Computed values

Sn2SiGe3 in P3m1
functional: SevenNet-l3i5 (machine-learned potential)
elastic stiffness constant C44: 15.99 GPa